amorphous InGaZnO4 (cooled at 3 K/ps), O atom (bonded to 2 Ga and 2 Zn; to 2 Ga and 1 Zn without the defect; 2.20 Å from the defect) at an O vacancy (charge 0; the missing O was bonded to 2 Ga and 1 Zn; nearest metals Zn at 1.4 Å, Ga at 1.6 Å, Ga at 2.6 Å, Ga at 3.2 Å and Zn at 3.5 Å); LAK on r2SCAN geometries (remark: such values missed their lab check; a learned potential made the glass; the sign means little, as η is near 1); ¹⁷O C_Q 2.05 MHz